First-principles data

formula	symmetry	method	remark	result
monoclinic Ta2O5(100) on a trigonal BaSb2O6(10-11) substrate	-	r2SCAN+rVV10	-	ideal work of separation (W_sep) 1.20 J/m2; shortest distance across the interface 2.03 Å; interface dipole 0.839 eV
face-centered cubic Ag(100) on a spinel MgIn2S4(100) substrate	-	r2SCAN+rVV10	this method failed a lab check: work of separation	ideal work of separation (W_sep) 1.07 J/m2
Im-3m Mo(110) on Pnma Ni2Si(100)	-	r2SCAN+rVV10	-	ideal work of separation (W_sep) 4.56 J/m2; shortest distance across the interface 2.35 Å; contact potential difference Φ(Mo) − Φ(Ni2Si) 0.111 eV
Co2Ga7Mg3	C2/c	revTPSS	-	net magnetization 0.00 μB per atom
monoclinic TaTe2(20-1) on a monoclinic LaNbO4(22-1) substrate	-	r2SCAN+rVV10	this method failed a lab check: work of separation	ideal work of separation (W_sep) 0.418 J/m2
NaCl-type HoS(100) on a L12 NbIr3(100) substrate	-	r2SCAN+rVV10	-	ideal work of separation (W_sep) 3.52 J/m2; shortest distance across the interface 2.64 Å; contact potential difference Φ(HoS) − Φ(NbIr3) -2.67 eV
Fm-3m TiN(100) on I-42d CuInTe2(110), fit 3	-	r2SCAN+rVV10 with HSE06 band edges	this method failed a lab check: a barrier's change between two metals on one substrate	barrier height Φ_Bn 0.664 eV; barrier height Φ_Bp 0.167 eV
α-V3S(110) on an α-Ga(001) substrate	-	r2SCAN+rVV10	-	ideal work of separation (W_sep) 2.52 J/m2; shortest distance across the interface 2.51 Å; contact potential difference Φ(V3S) − Φ(Ga) -0.133 eV